First-principles data

- PbSn2Te3 [P-3m1]: PBEsol (remark: without LO-TO splitting) top zone-centre optical mode 132 cm-1
- Ag6Au2In [Immm]: PBEsol (remark: without LO-TO splitting) top zone-centre optical mode 152 cm-1
- Co3PdTe8 [C2/m]: PET-OMat-S (machine-learned potential) (remark: without LO-TO splitting) top zone-centre optical mode 225 cm-1
- Cu6GeWSe8 [F-43m]: PET-OMAD-S (machine-learned potential) (remark: without LO-TO splitting) top zone-centre optical mode 286 cm-1
- CH8N4O4Te [P-1]: rVV10 (remark: without LO-TO splitting) top zone-centre optical mode 3456 cm-1
- Co3Pb [Cmcm]: PET-OMat-S (machine-learned potential) (remark: without LO-TO splitting) top zone-centre optical mode 249 cm-1
- Hg3MgSTe3 [R3m]: r2SCAN (remark: without LO-TO splitting) top zone-centre optical mode 264 cm-1
- FeRh2Zn [P4/mmm]: PET-OMat-S (machine-learned potential) (remark: without LO-TO splitting) top zone-centre optical mode 242 cm-1
- Ga4BPAs4 [Imm2]: GFN1-xTB (tight binding) (remark: without LO-TO splitting) top zone-centre optical mode 532 cm-1
- V2Cu [Fmmm]: MACE-MPA-0 (machine-learned potential) (remark: without LO-TO splitting) top zone-centre optical mode 217 cm-1
- Sc2Pd3ZnSi4 [P-4m2]: r2SCAN (remark: without LO-TO splitting) top zone-centre optical mode 396 cm-1
- Ga2BN3 [Imm2]: MACE-MPA-0 (machine-learned potential) (remark: without LO-TO splitting) top zone-centre optical mode 843 cm-1
- C5H4N2O3S2 [P-1]: rVV10 (remark: without LO-TO splitting) top zone-centre optical mode 3423 cm-1
- IrNi5CuAg [Immm]: MACE-MPA-0 (machine-learned potential) (remark: without LO-TO splitting) top zone-centre optical mode 279 cm-1
- C34H26 [P-1], at 0.5 GPa: rVV10 (remark: without LO-TO splitting) top zone-centre optical mode 3127 cm-1
- LiBiO3 [R3c]: PBEsol (remark: without LO-TO splitting) top zone-centre optical mode 612 cm-1